First-principles data

We ran rev-vdW-DF2//r2SCAN+rVV10 on the removal of one surface atom as CoCl3(g) on initially bare Co(0001), after adsorbing 6.3 Cl per nm² (0.63 nm² cell) (remark: not checked against measurements; an upper bound; its electronic state is in doubt) and found that its removal energy at the easiest site found, with any ligands taken from the surface is 6.81 eV.